Calculated properties

When SrHI [P4/nmm] is calculated with PBEsol ΔSCF, the ΔE<sub>Stokes</sub>(Ce³⁺) is 0.48 eV and the energy gap from the Ce³⁺ 5d level up to the bottom of the conduction band is 1.14 eV.
We ran PBEsol ΔSCF on matlockite-type SrBrF [P4/nmm] and found that its ΔE<sub>Stokes</sub>(Ce³⁺) is 0.50 eV and its energy gap from the Ce³⁺ 5d level up to the bottom of the conduction band is 1.45 eV.
When NaYSi<sub>2</sub>N<sub>4</sub> [I-4] is calculated with PBEsol ΔSCF, the ΔE<sub>Stokes</sub>(Ce³⁺) is 0.14 eV.
We ran PBEsol ΔSCF on Ca2YF7 [C2] and found that its ΔE<sub>Stokes</sub>(Ce³⁺) is 1.14 eV.
We ran PBEsol ΔSCF on SrLaBrF<sub>4</sub> [R3m] and found that its ΔE<sub>Stokes</sub>(Ce³⁺) is 0.44 eV and its energy gap from the Ce³⁺ 5d level up to the bottom of the conduction band is 1.09 eV.